At the r²SCAN level, Sr3Zn2Al3 [Cmcm, No. 63] shows an unscreened Drude plasma energy of 2.97 eV, a minimum Drude plasma frequency over polarization directions of 1.97 eV, a first (lowest) plasmon energy of 10.87 eV, a plasmonic FOM (−Re ε/Im ε) at 633 nm of 0.04, a solar absorptance α_s (opaque) of 45 % and a fraction of daylight transmitted by a 10-nm-thick film of 28 %.